Computed values

crystal & symmetry & case & functional & remark & result & observed \\
\hline
TiW & P21/m & (001) surface plane, 15.4 Å film & DFT-r2SCAN & - & mean density of states in a window of roughly ±0.2 eV centred on E_F 1.258 states/eV per atom & - \\
CdMg3O4 & Amm2 & - & DFT (LDA) & - & ΔH_f -2.49 eV/atom & - \\
TiRuAgAl & F-43m & - & DFT-PBE & - & mean density of states in a window of roughly ±0.2 eV centred on E_F 0.751 states/eV per atom; mean Fermi velocity ⟨v_F⟩ 3.645 10⁵ m/s & - \\
α-quartz SiO2 & P3221 & (0001) surface, 9.1 Å film & DFT-PBE & - & ionization potential (IP) 8.34 eV & SiO2 (amorphous): ionisation energy = 9.4 eV \\
CaMgGe4O10 & P1 & - & MACE-MPA-0 (machine-learned potential) & - & G_H 70.05 GPa; VRH Young's modulus 178.1 GPa; maximum phonon frequency at Γ (simulation cell) 795.3 cm-1; ν (Hill average) 0.271; v_L (polycrystal) 6.901 km s⁻¹; polycrystalline shear wave velocity 3.865 km s⁻¹ & - \\
Hf2Ti4C3N3 & Cm & neutral vacant C site (VC) (next to 1 Hf and 5 Ti), 36-atom cell, from the pure elements & DFT-r2SCAN & - & defect formation enthalpy ΔH_f 1.30 eV & - \\
β-GaSe & P63/mmc & Bi at the Se position (BiSe), 25% Bi & r2SCAN+D3(BJ) & - & theoretical E_LUMO − E_HOMO 0.000 eV & - \\
PbMnI4 & R-3m & Br substituting for I (next to 3 Mn), 1 in 16 & DFT (LDA) & - & total spin moment per cell 20 μ_B; largest local spin magnetic moment μ_spin 4.777 μ_B & - \\
NiAl3 & C2/m & (010) surface plane, 6.9 Å film & WC & - & mean density of states in a window of roughly ±0.2 eV centred on E_F 0.474 states/eV per atom & - \\
Si5C4Ge & P1 & - & BLYP & - & theoretical E_g 0.00 eV & - \\
GeSi9 & Cm & neutral Si vacancy (site 9 of 9), 30-atom cell & DFT-PBEsol & - & total spin moment per cell 0.088 μ_B; largest local spin magnetic moment μ_spin 0.012 μ_B & - \\
BaSrSi4 & P2/m & - & DFT-PBE & - & mean density of states in a window of roughly ±0.4 eV centred on E_F 0.289 states/eV per atom & - \\
ScAlN2 & P4/mmm & (110) surface plane, 12.9 Å film & DFT-PBEsol & - & ionization potential (IP) 3.68 eV & - \\
SnS & Pnma & (010) surface plane, 6.0 Å film & DFT (LDA) & doubtful: it includes the strain energy of another functional's geometry & surface energy 0.57 J/m^2 & - \\
GaAl2InO6 & Pm & - & PBE+D3(BJ) & doubtful: it includes the strain energy of another functional's geometry & formation energy referenced to the Pm phases of GaAl3O6 and GaIn3O6 -43.85 meV/atom & - \\
Co2NiSi6 & Immm & (100) surface plane, 7.5 Å film & SevenNet-l3i5 (machine-learned potential) & - & surface energy 1.47 J/m^2 & - \\
WVC2 & Pmm2 & Cr at the vanadium position (Cr_V), 25% Cr & DFT-PBEsol & - & a-axis length 2.758 Å; b-axis lattice constant 2.841 Å; unit-cell edge length c 4.897 Å; average of the 6 shortest interatomic distances from the doping site 2.099 Å; ΔV/V (per-atom volumes) -1.220 % & - \\
CoNiSi4 & P4/mmm & Ru at the Co position (RuCo), 1 in 4 & revTPSS & - & mean density of states in a window of roughly ±0.4 eV centred on E_F 0.232 states/eV per atom & - \\
Y2PCl3 & P4/mmm & Si at the P position (SiP), 1 in 4 & DFT (LDA) & doubtful: it includes the strain energy of another functional's geometry & energy of substitution 1.91 eV & - \\
Al3BiAsSb & P3m1 & Zn at the Al position (ZnAl) (next to 1 As and 3 Sb), 1 in 12 & DFT (LDA) & - & theoretical E_LUMO − E_HOMO 0.000 eV & - \\
Si4GeC3 & P-43m & N at the Ge position (NGe), 1 in 4 & DFT-PBEsol & - & a-axis length 4.563 Å; average of the 4 shortest interatomic distances from the doping site 1.923 Å; ΔV/V (per-atom volumes) -5.649 % & - \\
A-type La2O3 & - & (0001) surface plane, 18.6 Å film & RPBE+D3 & - & E_vac − E_CBM 1.35 eV & La2O3 (P-3m1): electron affinity = 1.9 eV \\
LaSO & Cmce & N at the S position (NS), 25% N & AM05 & doubtful: the moment doesn't fit the electron count, so bands are partly filled on this k-mesh & total spin moment per cell 0.900 μ_B; largest local spin magnetic moment μ_spin 0.408 μ_B & - \\
CdZn3O4 & P3m1 & P substituting for O (site 3 of 8), 1 in 24 & r2SCAN+rVV10 & - & total spin moment per cell 1.036 μ_B; largest local spin magnetic moment μ_spin 0.275 μ_B & - \\